Simulation summary

## cubic Mg$_3$ZnO$_4$ (No. 221)
r2SCAN, of the electrons alone, at long wavelengths results
double refraction: 0.000
optical index n: 1.852